Within r2SCAN+rVV10, KNa2AuS2 (Pnnm) is found to have a modulus of the sodium nuclear quadrupole coupling e²Qq/h of 1.73 MHz, a highest pure quadrupole resonance frequency of sodium of 0.907 MHz, an electric field gradient V_zz at S of 9.78 ×10²¹ V/m², an EFG asymmetry (S) of 0.11, a modulus of the sulfur nuclear quadrupole coupling e²Qq/h of 16.4 MHz and a highest pure quadrupole resonance frequency of sulfur of 8.23 MHz.